| compound | space group | system | theory | remark | result |
|---|---|---|---|---|---|
| Co | P6_3/mmc, hexagonal | unsupported 1.19-nm-thick nanosheet with (0001) faces, made, 6 atomic layers thick, top surface covered by an ordered fluorine overlayer at 9.6 atoms nm⁻², T = 300 K, current ∥ [11-20] | r2SCAN on rescaled PBEsol geometries | not checked against measurements | conductance per unit width in the ballistic limit 12.6 G₀/nm; specific ballistic conductance G_b/A 0.812 ×10¹⁵ S/m²; ballistic conductance per unit area relative to bulk 0.765; relative conductivity σ/σ_bulk (constant-τ approximation, same τ for both) 0.751; majority-spin fraction of the ballistic conductance 56 % |
| OsSi | Pm-3m, cubic | unsupported 1.78-nm-thick nanosheet with (111) faces, made, conduction along [10-1] at 300 K, 21 layers of atoms, each face ending in silicon | PBEsol on rescaled r2SCAN geometries | not checked against measurements | conductance per unit width in the ballistic limit 11.2 G₀/nm; specific ballistic conductance G_b/A 0.488 ×10¹⁵ S/m²; ballistic conductance per unit area relative to bulk 1.04; relative conductivity σ/σ_bulk (constant-τ approximation, same τ for both) 0.701 |